Computed values

With r²SCAN, we obtain for face-centered tetragonal indium a bulk modulus of 42 GPa. When it is measured, the bulk modulus is 41.1 GPa (tetragonal, 298 K). Calculations on half-Heusler LaPdBi with SCAN yield a bulk modulus of 79 GPa.